First-principles data

Formula  Space group  Method  Highest polar longitudinal frequency [cm-1]
Rb2Se3  Cmc21  r2SCAN and r2SCAN+rVV10  252